Computed values

crystal; symmetry; case; measured; theory; calculated band gap [eV]
InB2N2P; Imm2; -; -; PBEsol; 0.00
tetragonal BaTiO3; P4mm; -; band gap = 3.3 eV (tetragonal); LDA; 1.77
MgZnSSe; R3m; same cell size and shape as MgCdSSe; -; HSE06; 1.46
AgAlPt3O8; R3m; -; -; PBE; 1.10
SiO2; I4_1/amd; -; SiO2 (quartz, P3121): band gap = 9.0 eV (approximate); PBE+D3; 5.79
TaNbP2; Imm2; -1% isotropic strain within the (001) plane; -; PBE; 0.00
GeSiO4; Cmmm; at 6 gigapascals; -; HSE06@PBE; 5.49
Mg2CdZnO4; P3m1; ordering with P3m1 symmetry, 40% of pairs unlike; -; PBE; 0.97
Pb3ZrTi2O9; Pm; -; -; r2SCAN; 2.54
4H-SiC; P6_3mc; uniaxial strain ∥ [0001]: -3%; unstrained SiC (4H, P63mc): band gap = 3.3 eV (indirect); HSE06; 2.97
rock-salt PbSe; Fm-3m; -; band gap = 0.27 eV (cubic, 300 K); PBEsol0; 1.28
TiWO5; I4mm; at 5 GPa; -; PBEsol; 0.74
SrPbTi2O6; Pmm2; -; Pb0.5Sr0.5TiO3 (alloy): optical gap = 3.55 eV (film); GW (G₀W₀@PBE); 3.59
Fe3Ni; Pm-3m; on the lattice of Fe3Pd; -; PBE; 0.00
TiGe2N4; R3m; same cell size and shape as SnGe2N4; -; WC; 0.88
Ga4TeSe2S; R3m; -1.2% isotropic strain within the (0001) plane; -; PBE+D3(BJ); 0.53